transition-state theory on HSE06-D3(BJ)//r2SCAN+rVV10 run on stepped Si(001)-2x1:H surface, SB steps, rebonded edge structure, reaction Si2H6(g) + H* → Si2H5* + H2(g) (exchange with a surface group; the molecule's Si atom gives one of its own H atoms to the leaving group, and takes the surface's) at a surface Si atom that is rebonded to a step, slab model with a 4.73 nm² lateral cell (remark: not checked against measurements) finished: lg(k/s⁻¹), adsorbed state → TS, at 800 °C = 3.8, lg(k/s⁻¹), adsorbed state → TS, at 1000 °C = 5.4
transition-state theory on ωB97M-V//r2SCAN+rVV10 with a CCSD(T) cluster correction run on amorphous SiO₂ surface with an OH density of 4.1 nm⁻², reaction O-H* + SiH4 → O-SiH3* + H2 (first ligand exchange), slab model with a 1.45 nm² lateral cell (remark: r2SCAN+rVV10 missed its lab check on barriers; one patch of a glass that a learned potential made) finished: lg(k/s⁻¹), adsorbed state → TS, at 300 °C = -4.1, lg(k/s⁻¹), adsorbed state → TS, at 400 °C = -1.9